formula, symmetry, system, functional, remark, result
α-cristobalite SiO2(101) with 4.9 Si-CH3 per nm², -, "O atom (in O3; bonded to O, and to Si of the surface) of reacted O3 (turned into CH3O3 (with CH3 from the slab, on Si)), coverage 0.61 per nm²", r²SCAN on r²SCAN+rVV10 geometries, "other products may be lower; less sure, as electrons probably drifted into a level that the hole pulls down", "final-state Bader charge of O, including the core-hole charge -0.48 e; Bader electrons gained by the adsorbate upon core-hole creation (overestimates the charge transfer) 0.32"
α-Al2O3, R-3c, "N at the O position, charge +3", r²SCAN, -, Bader charge of one O atom 1.8 Å from the defect center -1.08 e; Bader charge of one O atom 2.0 Å from the defect center -1.10 e; average net Bader charge of 2 aluminum atoms at a distance of 2.0 Å from the defect centre 2.50 e; Bader charge of one Al atom 2.1 Å from the defect center 2.49 e; average net Bader charge of 2 oxygen atoms at a distance of 2.6 Å from the defect centre -1.67 e; Bader charge of one Al atom 2.7 Å from the defect center 2.49 e
hydroxylated (111) surface of MgO with a bridging OH coverage of 13.1 nm⁻², -, "O atom (in CH3O3S; bonded to S; accepting an H bond from O; one of 2 alike) of the adsorbed product of the step OH* + MeSO3H → O3SMe* + H2O, coverage 1.09 per nm²", r²SCAN on r²SCAN+rVV10 geometries, the product may have lower forms, "Bader charge on O in the ground state -1.36 e; final-state Bader charge of O, including the core-hole charge -0.75 e; Bader electrons gained by the adsorbate upon core-hole creation (overestimates the charge transfer) 0.11"
bare monoclinic HfO2(001), -, "O atom (in ClMoO2; bonded to Mo) of reacted MoO2Cl2 (split into ClMoO2 (on Hf and O) and Cl (on Hf)), coverage 0.95 per nm²", r²SCAN on r²SCAN+rVV10 geometries, "the surface is metastable, as it has a lower form; other products may be lower", "Bader charge on O in the ground state -0.72 e; final-state Bader charge of O, including the core-hole charge -0.46 e; Bader electrons gained by the adsorbate upon core-hole creation (overestimates the charge transfer) 0.46"
clean monoclinic ZrO2(-111) surface, -, "surface O atom (bonded to 2 Zr, and to Cl of the adsorbate; 0.1 Å above the adsorbate-free surface's top heavy atom) beside reacted Cl2 (split into Cl (on O) and Cl (on Zr)), coverage 0.75 per nm²", r²SCAN on r²SCAN+rVV10 geometries, other products may be lower, Bader charge on O in the ground state -0.93 e
cubic Sc2O3, -, "F at the O position, charge +1", r²SCAN, -, Bader charge of one O atom 4.0 Å from the defect center -1.37 e; average net Bader charge of 2 oxygen atoms at a distance of 4.2 Å from the defect centre -1.37 e; Bader charge of one O atom 4.3 Å from the defect center -1.37 e
"orthorhombic Hf0.5Zr0.5O2 film between (001)-oriented tungsten electrodes, with 6.0 extra oxygen atoms per square nanometer", -, O atom (bonded to 2 Hf at 2.03 to 2.12 Å and 1 Zr at 2.21 Å; 4.6 Å into the orthorhombic Hf0.5Zr0.5O2 from the electrode's outer plane that the polarization points towards) in a stack, r²SCAN, "one small model of the interface; the stack has a lower, rebuilt form", Bader charge on O in the ground state -1.35 e; number of extra electrons on the core-ionised atom in bands within approximately 1 eV of the Fermi level 0.00
rutile SnO2, P4_2/mnm, "defect pair of Ta at the Sn position and a vacant Sn site, charge -3, atom: O with 2 Sn at 1.92 to 1.95 Å, 2.2 Å from the defect", r²SCAN, -, ground-state Bader charge of O -1.24 e; shift in the QTAIM atomic charge of O from its value in the defect-free crystal 0.05 e
c-In2O3, -, "defect pair of the H interstitial and a native O interstitial, charge +1", r²SCAN, -, "Bader charge of one O atom 0.7 Å from the defect center -0.71 e; O QTAIM charge (single atom, 1.7 Å from the defect centre, lower-valued of 2 site types there) -1.36 e; O QTAIM charge (single atom, 1.7 Å from the defect centre, higher-valued of 2 site types there) -0.72 e; Bader charge of one In atom 2.1 Å from the defect center 1.96 e; Bader charge of one In atom 2.6 Å from the defect center 1.94 e; Bader charge of one O atom 2.6 Å from the defect center -1.28 e"
antiferrodistortive SrTiO3, -, "La at the Sr position, charge +1, atom: O with 2 Ti at 1.96 to 1.99 Å, 1 La at 2.58 Å and 3 Sr at 2.73 to 2.97 Å, 2.6 Å from the defect", r²SCAN, -, ground-state Bader charge of O -1.31 e; shift in the QTAIM atomic charge of O from its value in the defect-free crystal 0.00 e
monoclinic InGaZnO4, P2/m, "defect pair of Mg at the Zn position and Sn at the In position, Ga and Zn ordered in rows, charge +1, on the In site with 6 O at 2.17 to 2.23 Å", r²SCAN, -, "q_Bader(O) at 3.1 Å from the defect centre (mean of 2 atoms, lower-valued of 2 distinct sets there) -1.38 e; O QTAIM charge (single atom, 3.1 Å from the defect centre, higher-valued of 2 site types there) -1.30 e; O QTAIM charge (single atom, 3.8 Å from the defect centre, lower-valued of 2 site types there) -1.34 e; O QTAIM charge (single atom, 3.8 Å from the defect centre, higher-valued of 2 site types there) -1.28 e; Bader charge of one Ga atom 4.1 Å from the defect center 1.92 e; Bader charge of one Ga atom 4.7 Å from the defect center 1.92 e"
clean (110) surface of RuAl, -, "O atom (bonded to S, and to Al of the surface) of intact adsorbed SO2, coverage 1.00 per nm²", r²SCAN on r²SCAN+rVV10 geometries, -, "Bader charge on O in the ground state -1.35 e; final-state Bader charge of O, including the core-hole charge -0.85 e; Bader electrons gained by the adsorbate upon core-hole creation (overestimates the charge transfer) 0.71"
hydroxylated cubic bixbyite Y2O3(111) (3.1 bridging OH/nm²), -, "surface O atom (bonded to Y, and to Mo of the adsorbate; 1.0 Å above the adsorbate-free surface's top heavy atom) beside the adsorbed product of the step O-H* + MoO2Cl2 → O-MoO2Cl* + HCl, coverage 0.52 per nm²", r²SCAN on r²SCAN+rVV10 geometries, the product may have lower forms, Bader charge on O in the ground state -1.00 e
clean (110) surface of NiAl, -, "O atom (in C3NiO3; bonded to C; O-C 1.14 Å) of reacted Ni(CO)4 (split into C3NiO3 (on Al and Ni) and CO (on Ni)), coverage 1.08 per nm²", r²SCAN on r²SCAN+rVV10 geometries, "other products may be lower; a charge-transfer final state, so the main line may lie higher", "final-state Bader charge of O, including the core-hole charge -0.71 e; Bader electrons gained by the adsorbate upon core-hole creation (overestimates the charge transfer) 1.00"
HfZrO4, Pc, "Ge on Hf's site, polar orthorhombic phase, Hf and Zr in alternate (001) planes, charge -2", r²SCAN, -, average net Bader charge of 2 oxygen atoms at a distance of 2.0 Å from the defect centre -1.32 e; Bader charge of one O atom 2.1 Å from the defect center -1.32 e; Bader charge of one O atom 2.4 Å from the defect center -1.30 e; Bader charge of one O atom 2.5 Å from the defect center -1.30 e; average net Bader charge of 2 oxygen atoms at a distance of 2.7 Å from the defect centre -1.30 e; Bader charge of one O atom 3.2 Å from the defect center -1.33 e
diamond-cubic Ge, Fd-3m, "O on Ge's site, at the measured lattice, charge -2, atom: O with 2 Ge at 1.82 to 1.83 Å, part of the defect", r²SCAN, -, ground-state Bader charge of O -1.22 e
additional O atom in a-Ru50Ta50, -, "in one cell, at the most stable site, with nearby atoms Ta 2.07, Ta 2.11, Ta 2.12, Ta 2.27, Ta 2.29 Å away", r²SCAN, a learned potential made the glass, AIM charge of O -1.38 e; est. partial vol. of O 7.2 Å^3; max. host atom displacement (Ta moves most) 0.41 Å
β-Si3N4, P63/m, "Ge on Si's site next to interstitial O, charge 0, atom: O with 1 N at 1.51 Å and 1 Si at 1.82 Å, part of the defect", r²SCAN, -, ground-state Bader charge of O -0.86 e